Calculated properties

formula, space group, case, functional, remark, result
(110) MoNi2Al surface, P4/mmm, film thickness 7.6 Å, WC, doubtful: it includes the strain energy of another functional's geometry, surface energy per unit area 2.3 J m⁻²
Cs4Fe2O5, C2/c, "neutral missing Cs atom (6-fold site), 44-atom supercell", MS-PBEl, not the ground state; doubtful, calculated largest eigenvalue gap in the neighborhood of the Fermi level 0.494 eV
WMn2, P63/mmc, "Mg-on-Mn substitution (site 1 of 2), substitution level 1/24", SOGGA, -, electronic DOS in a window of about ±0.4 eV centered on the Fermi energy 1.258 states/eV per atom
In5AlAs6, Pm, "neutral missing As atom (site 3 of 6), 24-atom supercell", PBEsol, -, calculated energy of the lowest unoccupied state relative to the highest occupied state 0.000 eV
(11-20) CaAgF3 surface, R3c, film thickness 5.9 Å, r2SCAN, -, surface energy per unit area 0.5 J m⁻²
InTe, Fm-3m, "Pb-on-In substitution, substitution level 1/16", HISS, -, electronic DOS in a window of about ±0.4 eV centered on the Fermi energy 0.376 states/eV per atom
(110) Sc3Ru2Ni surface, P4/mmm, film thickness 4.5 Å, HSE06, doubtful: it includes the strain energy of another functional's geometry, surface energy per unit area 1.9 J m⁻²
Ba2Pt4Ga3Sb, C222, "neutral Ga-on-Ba antisite, 30-atom cell", HSE06, -, electronic DOS in a window of about ±0.4 eV centered on the Fermi energy 0.345 states/eV per atom
Ba2LaTaO6, R-3, "Sc-on-Ba substitution, substitution level 1/8", PBEsol, -, net spin magnetization integrated over the cell 1 μ_B; maximum spin magnetic moment on a single atom 0.248 μ_B
(110) W2MoCo3 surface, Pmm2, film thickness 8.5 Å, r2SCAN, -, surface energy per unit area 2.7 J m⁻²
FeSi2, P4/mmm, -, PBEsol+SOC, -, electronic DOS in a window of about ±0.4 eV centered on the Fermi energy 0.409 states/eV per atom
La2Zn3Al6, P-62m, -, r2SCAN, -, electronic DOS in a window of about ±0.4 eV centered on the Fermi energy 0.281 states/eV per atom
Zr3Ni4Ge4, Immm, -, r2SCAN, -, a 3.917 Å; b 6.499 Å; length of lattice vector c 12.94 Å; ρ_calc 8.056 g/cc; average nearest-neighbour interatomic distance 2.501 Å; mean interatomic distance between zirconium and its 6 nearest neighbouring atoms 2.811 Å
Mn2CoO6, -, "neutral missing O atom (next to 1 Co and 2 Mn) in a sheet, 27-atom supercell", r²SCAN+rVV10, not the ground state; doubtful, E_vac − E_CBM 7.2 eV
(100) Sr3Al2SnGe surface, Imm2, film thickness 4.3 Å, HSE06, doubtful: it includes the strain energy of another functional's geometry, surface energy per unit area 0.8 J m⁻²
K4CdCl6, R-3c, "Hg-on-Cd substitution, substitution level 1/4", HSE06, doubtful: it includes the strain energy of another functional's geometry, substitution energy E_sub 1.7 eV
Ti5Co, P63/mmc, "neutral missing Co atom, supercell of 36 atoms, under titanium-rich conditions", LDA, doubtful: it includes the strain energy of another functional's geometry, formation energy E_f 1.4 eV
Ga3N2P, Imm2, "(100) surface, 8.5 Å film", r2SCAN, -, calculated Eg 1.8 eV
Ta16Ru2C9, R3m, two widely spaced dopants, HSEsol, doubtful: it includes the strain energy of another functional's geometry, defect pairing energy (negative when pairing is favourable) 0.078 eV
Cs2NaAuF6, I4/mmm, "Cl substituting for F (6-fold site), 1 in 18", DD-RSH-CAM, doubtful, calculated largest eigenvalue gap in the neighborhood of the Fermi level 6.178 eV
LiMg3W2Pd18, I4mm, -, r2SCAN, -, formation energy per atom -0.3 eV atom⁻¹
Sr3CoIrO6, R-3c, "neutral Sr-on-Co antisite defect, 44-atom supercell, elemental reference states", PBEsol, "doubtful: the run may have ended in a false, metastable or unconverged electronic or spin state", formation energy E_f -3.4 eV
ordered GaP0.25As0.5Sb0.25, P-42m, "Se-on-As substitution, substitution level 1/8", HSE06, -, calculated largest eigenvalue gap in the neighborhood of the Fermi level 0.758 eV; calculated energy of the lowest unoccupied state relative to the highest occupied state 0.000 eV
Sn2TeS6, P-31m, -, LMBJ, -, calculated largest eigenvalue gap in the neighborhood of the Fermi level 1.322 eV; calculated energy of the lowest unoccupied state relative to the highest occupied state 1.322 eV
Ti3InS6, R-3, -, PBEsol, -, electronic DOS in a window of about ±0.2 eV centered on the Fermi energy 0.400 states/eV per atom; arithmetic mean of the Voigt and Reuss shear moduli 22.70 GPa; VRH Young's modulus 52.79 GPa; elastic stiffness c11 116.9 GPa; elastic stiffness c12 23.88 GPa; elastic stiffness c13 5.66 GPa
ScPt2Zn, P63/mmc, "(11-20) surface, 10.6 Å film", PET-OMAD-S (machine-learned potential), -, surface energy per unit area 1.5 J m⁻²
(001) Y2Pt6Al surface, C2/m, film thickness 6.0 Å, optB88-vdW, -, E_vac − EF 5.0 eV
(100) YRh3P surface, I4mm, film thickness 5.9 Å, vdW-DF-C09, -, E_vac − EF 4.1 eV
(010) SrTeO4 surface, P2/c, film thickness 12.1 Å, HSE06, -, average nearest-neighbour interatomic distance 1.980 Å; height difference between the highest and lowest nuclei in the film 10.38 Å; shortest nearest-neighbor distance 1.823 Å
Zr2Co12P7, P-6, "B-on-P substitution (site 1 of 3), substitution level 1/14", r2SCAN, "doubtful: the average over energy may be far from the value at the Fermi level itself, and can even change the other way", DOS spin polarization near EF 13.20 %
MnSnIn4S8, R3m, "neutral missing S atom (next to 4 In), 28-atom supercell", PBEsol+DMFT, not the ground state, largest persistent d-electron local moment in the paramagnet 1.574 μ_B; max. d-shell μ_inst 2.267 μ_B
(100) ordered Mg0.4Hg0.2Zn0.4Te surface, Imm2, film thickness 6.7 Å, PBEsol, -, surface energy per unit area 0.3 J m⁻²